Simulation summary

According to DFT (r2SCAN), LaAuSi (space group P-6m2) has a colour CIELAB (L*) of 68, a colour CIELAB (a*) of -5, a colour CIELAB (b*) of 1 and a colour CIELAB (C*) of 5.
At the DFT (r2SCAN) level, HfRuP (space group Pnma) shows a colour CIELAB (L*) of 77, a colour CIELAB (a*) of 3, a colour CIELAB (b*) of 2 and a colour CIELAB (C*) of 4.
At the DFT (r2SCAN) level, LaAl3Ge3 (space group R-3) shows a colour CIELAB (L*) of 74, a colour CIELAB (a*) of 2, a colour CIELAB (b*) of -6 and a colour CIELAB (C*) of 6.
According to DFT (r2SCAN), BaNiZrS3 (space group Cmcm) has a colour CIELAB (L*) of 67, a colour CIELAB (a*) of 2, a colour CIELAB (b*) of 2 and a colour CIELAB (C*) of 3.
At the DFT (r2SCAN) level, La2IrZn (space group Amm2) shows a colour CIELAB (L*) of 77, a colour CIELAB (a*) of 0.00, a colour CIELAB (b*) of 3 and a colour CIELAB (C*) of 3.
At the DFT (r2SCAN) level, Mg6Ag2Zn (space group Immm) shows a colour CIELAB (L*) of 94, a colour CIELAB (a*) of -1, a colour CIELAB (b*) of 0.00 and a colour CIELAB (C*) of 1.
According to DFT (r2SCAN), Ti4As3 (space group I-43d) has a colour CIELAB (L*) of 72, a colour CIELAB (a*) of 6, a colour CIELAB (b*) of 3 and a colour CIELAB (C*) of 7.
At the DFT (r2SCAN) level, Sr6Ag5Au (space group Cmmm) shows a colour CIELAB (L*) of 71, a colour CIELAB (a*) of -2, a colour CIELAB (b*) of -11 and a colour CIELAB (C*) of 11.
At the r2SCAN+rVV10 level, La8Ge3Se4S (space group R-3m) shows a colour CIELAB (L*) of 61, a colour CIELAB (a*) of 2, a colour CIELAB (b*) of -1 and a colour CIELAB (C*) of 2.
At the DFT (r2SCAN) level, Ti5Sn2N3 (space group R-3m) shows a colour CIELAB (L*) of 80, a colour CIELAB (a*) of -3, a colour CIELAB (b*) of 6 and a colour CIELAB (C*) of 7.
According to DFT (r2SCAN), Hf2FeAl3 (space group R-3m) has a colour CIELAB (L*) of 76, a colour CIELAB (a*) of 0.00, a colour CIELAB (b*) of 1 and a colour CIELAB (C*) of 1.
According to DFT (r2SCAN), Au6GaGe (space group P-1) has a colour CIELAB (L*) of 89, a colour CIELAB (a*) of -1, a colour CIELAB (b*) of 4 and a colour CIELAB (C*) of 4.
According to DFT (r2SCAN), Ba2Sr6PdAu (space group Fm-3m) has a colour CIELAB (L*) of 82, a colour CIELAB (a*) of -9, a colour CIELAB (b*) of 17 and a colour CIELAB (C*) of 19.
At the DFT (r2SCAN) level, Hf3Ru5B2 (space group P4/mbm) shows a colour CIELAB (L*) of 76, a colour CIELAB (a*) of 0.00, a colour CIELAB (b*) of -5 and a colour CIELAB (C*) of 5.
At the DFT (r2SCAN) level, Mg6NiAg5 (space group Immm) shows a colour CIELAB (L*) of 88, a colour CIELAB (a*) of -3, a colour CIELAB (b*) of -5 and a colour CIELAB (C*) of 6.
At the DFT (r2SCAN) level, YAuIn2 (space group Cmcm) shows a colour CIELAB (L*) of 81, a colour CIELAB (a*) of 1, a colour CIELAB (b*) of 1 and a colour CIELAB (C*) of 1.